{"compound": "C14H10BrN3O3", "space_group": "P1, #1", "method": "r2SCAN+rVV10", "density of states effective mass for electrons [m_0]": 9.6, "effective density of states at the conduction band edge at 300 K [cm^-3]": 7.4e+20, "ΔE to next CB [eV]": 0.81, "effective hole mass [m_0]": 4.6, "hole density-of-states effective mass [m_0]": 5.3, "effective density of states in the valence band at 300 K [cm^-3]": 3.1e+20}
{"compound": "PdMn2I6", "space_group": "P-31m, #162", "method": "r2SCAN+U+rVV10", "m_e* (∥ ab) [m_0]": 2.3, "conduction-band effective mass along c [m_0]": 11}
{"compound": "Sn3Au2Y2", "space_group": "Cmcm, #63", "method": "r2SCAN", "Sn 5p orbital occupancy per atom": 2.8, "Sn 5p-band center vs. E_F (occupied states) [eV]": -2.91}
{"compound": "VHBrCl6", "space_group": "P1, #1", "method": "r2SCAN+rVV10", "Bader partial charge averaged over V sites [e]": 1.86, "Bader partial charge averaged over H sites [e]": 0.36, "Bader partial charge averaged over Br sites [e]": 0.20, "Bader partial charge averaged over Cl sites [e]": -0.40}
{"compound": "Au3Sc2Y", "space_group": "P4/mmm, #123", "method": "r2SCAN", "density of states at the Fermi level with spin-orbit coupling [per eV per atom]": 0.66}
{"compound": "Tl2InI3", "space_group": "Immm", "method": "r2SCAN+rVV10", "zz component of the Tl electric-field-gradient tensor in its principal axis system [×10²¹ V/m²]": -0.136, "asymmetry parameter η of the Tl EFG tensor": 0.65, "zz component of the In electric-field-gradient tensor in its principal axis system [×10²¹ V/m²]": 0.138, "asymmetry parameter η of the In EFG tensor": 0.75, "absolute value of the nuclear quadrupole coupling constant of indium [MHz]": 2.57, "maximum indium nuclear quadrupole resonance (NQR) frequency [MHz]": 0.408}
{"compound": "Mg4SrBa5", "space_group": "P4/mmm, #123", "method": "r2SCAN", "incompressibility [GPa]": 14}
{"compound": "GaBi3Se6", "space_group": "Cmc21, #36", "method": "r2SCAN+rVV10", "density of states effective mass for electrons [m_0]": 0.60, "effective density of states at the conduction band edge at 300 K [cm^-3]": 1.2e+19, "ΔE to next CB [eV]": 0.00, "effective hole mass [m_0]": 1.1, "hole density-of-states effective mass [m_0]": 1.5, "effective density of states in the valence band at 300 K [cm^-3]": 4.4e+19}
{"compound": "C11H10Cl2N2", "space_group": "Cc, #9", "method": "r2SCAN+rVV10", "m_e* (2° from [001]) [m_0]": 20, "electron effective mass at 2° from the normal to the bc plane [m_0]": 30}
{"compound": "Na2Li2SrBi2", "space_group": "R-3m", "method": "r2SCAN+rVV10", "hull distance [meV per atom]": 9, "cohesive energy E_c [eV/atom]": 2.53, "crystallographic density D_x [g cm⁻³]": 4.85, "heat of formation with spin-orbit effects included [eV/atom]": -0.719}
{"compound": "Sc3Te4", "space_group": "R3m, #160", "method": "r2SCAN+rVV10", "calculated E_gap with SO coupling [eV]": 0.00}
{"compound": "Co2Ba2CsF11", "space_group": "I-4m2, #119", "method": "HSE06", "maximum absolute site-projected moment within Co spheres [μB]": 3.19, "maximum absolute site-projected moment within F spheres [μB]": 0.11}
{"compound": "fluorite-type In2Au", "method": "r2SCAN", "reflectance at 450 nm [%]": 81, "reflectance at 550 nm [%]": 74, "reflectance at 633 nm [%]": 63, "reflectance at 650 nm [%]": 60}
{"compound": "Fe5O4F8", "space_group": "Cmmm, #65", "method": "r2SCAN+U", "B/G": 2.24, "speed of longitudinal sound waves [km s⁻¹]": 6.32, "transverse elastic wave velocity v_t [km s⁻¹]": 3.34, "v_m [km s⁻¹]": 3.73, "Debye temperature θ_D [K]": 495, "minimal lattice thermal conductivity (k_min) [W/(m·K)]": 1.4}
{"compound": "InTl4I5", "space_group": "I4/m, #87", "method": "r2SCAN+rVV10", "electron band mass [m_0]": 0.31}
{"compound": "Y2CuGe3", "space_group": "Fmmm", "method": "r2SCAN", "interband contribution to ε_2 at 0.5 eV": 38, "interband contribution to ε_2 at 0.75 eV": 17, "interband contribution to ε_2 at 1 eV": 13, "interband contribution to ε_2 at 1.25 eV": 19, "interband contribution to ε_2 at 1.5 eV": 26, "interband contribution to ε_2 at 2 eV": 28}
{"compound": "Na4Cr3USe8", "space_group": "R-3m", "method": "r2SCAN", "m(Cr) [μB]": 3.19, "m(U) [μB]": 2.17}
{"compound": "Zn3Ni2Sc2", "space_group": "C2/m, #12", "method": "r2SCAN", "real part of the dielectric function at 633 nm": -7.0, "Im(ε) at 633 nm": 18}
{"compound": "Eu(SCN)2 (europium(II) thiocyanate)", "space_group": "C2/c, #15", "method": "r2SCAN", "hull distance [meV per atom]": 199, "cohesive energy E_c [eV/atom]": 5.24, "crystallographic density D_x [g cm⁻³]": 3.45}
{"compound": "K2TeOF4", "space_group": "Cmcm, #63", "method": "r2SCAN shifted to the HSE06 gap", "n_a(589 nm)": 1.59, "real part of the refractive index for E ∥ b at 589 nm": 1.57, "refractive index for 589 nm light polarised parallel to the c-axis": 1.59}
{"compound": "GaNi9Sb2", "space_group": "P4/mmm, #123", "method": "r2SCAN", "Sb 5s orbital occupancy per atom": 1.6, "Sb 5s-band center vs. E_F (occupied states) [eV]": -11.09, "Sb 5p orbital occupancy per atom": 3.5, "Sb 5p-band center vs. E_F (occupied states) [eV]": -5.58}
{"compound": "V2Pd3", "space_group": "I4/mmm", "method": "r2SCAN", "average atomic basin volume of vanadium from Bader analysis [Å3]": 10.7, "average atomic basin volume of palladium from Bader analysis [Å3]": 17.1}
{"compound": "Nb4AgS8", "space_group": "R3m, #160", "method": "r2SCAN+rVV10", "magnetization M [μB per atom]": 0.14}
{"compound": "MoRh2Cu", "space_group": "Pmmn", "method": "r2SCAN", "Mo 4d orbital occupancy per atom": 5.1, "Mo 4d-band center vs. E_F (occupied states) [eV]": -3.20, "Rh 4d orbital occupancy per atom": 8.2, "Rh 4d-band center vs. E_F (occupied states) [eV]": -3.14, "Cu 3d orbital occupancy per atom": 9.6, "Cu 3d-band center vs. E_F (occupied states) [eV]": -3.26}
{"compound": "TlRbSiS3", "space_group": "C2/m, #12", "method": "r2SCAN+rVV10", "hull distance [meV per atom]": 0.0, "cohesive energy E_c [eV/atom]": 3.89, "crystallographic density D_x [g cm⁻³]": 4.14, "heat of formation with spin-orbit effects included [eV/atom]": -0.990}
{"compound": "Bi2Mg6AsN", "space_group": "Fm-3m, #225", "method": "HSE06", "calculated lowest direct bandgap [eV]": 0.75, "calculated E_gap with SO coupling [eV]": 0.33, "calculated spin-orbit-corrected direct band-gap energy [eV]": 0.33}
{"compound": "Bi2InLa", "space_group": "P4/mmm, #123", "method": "HSE06", "calculated band gap [eV]": 0.00}
{"compound": "La2RhAu3Sn4", "space_group": "P-4m2", "method": "r2SCAN", "volume per atom [A^3/atom]": 23.9}
{"compound": "Nb2Hf4C3S3", "space_group": "C2/c, #15", "method": "r2SCAN", "DOS(E_F) [per eV per atom]": 0.35}
{"compound": "CdS", "space_group": "P63mc", "method": "r2SCAN+rVV10", "incompressibility [GPa]": 63, "observed": "CdS (wurtzite, P63mc): bulk modulus 62 GPa (298 K)"}
{"compound": "C11H6O4", "space_group": "P-1, #2", "method": "HSE06", "calculated lowest direct bandgap [eV]": 3.87, "calculated E_gap with SO coupling [eV]": 3.84}
{"compound": "PdIr3La2Sb4", "space_group": "P-4m2, #115", "method": "r2SCAN", "DOS(E_F) [per eV per atom]": 0.60}